{"formula": "bare (110) surface of rutile SnO2", "case": "surface Sn atom (bonded to 5 O; 1.6 Å below the surface's top heavy atom; one of 6 alike)", "xc": "r²SCAN ΔSCF on r²SCAN+rVV10 geometries", "remark": "its lab check passed, but had no case like this; its calibration, in a metal, may not carry over; less sure, as electrons probably drifted into a level that the hole pulls down", "Sn 3d5/2 photoelectron peak position on a vacuum-referenced binding-energy scale calibrated with one experimental line [eV]": 493.82}
{"formula": "bare TiN(100) versus amorphous SiO2 with 4.1 OH per nm²", "case": "initial uptake of bis(cyclopentadienyl)dihydridomolybdenum after the inhibitor acetylacetone (enol) (100 Pa; a layer with a one-molecule gap in each cell wherever it stays), precursor at 10 Pa", "xc": "transition-state theory on optB88-vdW//r²SCAN+rVV10 (no better than guessing on published processes)", "remark": "r2SCAN+rVV10 missed its lab check on sticking probabilities; first steps on ideal surfaces, not a film's selectivity; one patch of a glass that a learned potential made; the limits are for a further step that takes 1 s or no time; the slab has a lower form; this approach missed its lab check on selectivity; uptake on SiO2 may be too high; uptake on TiN(100) may be too low", "lower bound of log10 of the TiN(100)-to-SiO2 uptake-rate ratio at 150 °C": -42.3, "lower bound of log10 of the TiN(100)-to-SiO2 uptake-rate ratio at 250 °C": -34.0, "lower bound of log10 of the TiN(100)-to-SiO2 uptake-rate ratio at 350 °C": -26.9, "upper bound on log10(r_TiN(100)/r_SiO2) at 150 °C": -31.5, "upper bound on log10(r_TiN(100)/r_SiO2) at 250 °C": -25.5, "upper bound on log10(r_TiN(100)/r_SiO2) at 350 °C": -21.5}